Hf2ZrTiS8 (P2/m), sheet, 2 layers
functional: r2SCAN+D3(BJ)
energy of cleavage: 0.37 J m⁻²

NbRu2Al (Fm-3m)
functional: GGA-PBEsol
electronic density of states near the Fermi level (within about 0.4 eV): 0.126 states/eV per atom

RhCu (#187), (11-20) facet, 5.3 Å film
functional: GGA-PBE
electronic density of states near the Fermi level (within about 0.2 eV): 1.331 states/eV per atom

Ga5AlN5P (R3), Si substituting for Ga (site 2 of 3), 1 in 10
functional: GGA-PBEsol
unit-cell edge length a: 5.687 Å
lattice constant c: 16.04 Å
average of the 4 shortest interatomic distances from the doping site: 1.883 Å
atomic volume change ΔΩ/Ω_0: -0.060 %

CaGe, (001) surface slab, about 8 Å thick, with Sc for the outermost Ca
functional: r²SCAN
remark: doubtful
electronic density of states near the Fermi level (within about 0.2 eV): 0.226 states/eV per atom

La4BiSb (I4mm), Si substituting for Sb, 1 in 5
functional: GGA-PBE
electronic density of states near the Fermi level (within about 0.4 eV): 1.216 states/eV per atom

InBPAs (#156), S substituting for As (S_As), 1 in 9
functional: revPBE+D3(BJ)
electronic density of states near the Fermi level (within about 0.4 eV): 0.118 states/eV per atom

ordered Rb0.5K0.5WO3 (#225)
functional: LDA
electronic density of states near the Fermi level (within about 0.4 eV): 0.195 states/eV per atom

ordered HfPtSe1.5S2.5, 2D sheet
functional: HSE
theoretical band-gap energy: 1.68 eV

Li2BiAsO6 (#146)
functional: GGA-PBE
relative permittivity ε_r (electronic contribution, averaged over directions): 4.536
directionally averaged long-wavelength refractive index: 2.130

molybdomenite (PbSeO3), 2D sheet, 2 layers
functional: rev-vdW-DF2
E_vac − E_CBM: 2.89 eV

ordered W0.75Mo0.25 (#166)
functional: MACE-MPA-0 (machine-learned potential)
atomic volume: 15.9 Å^3/atom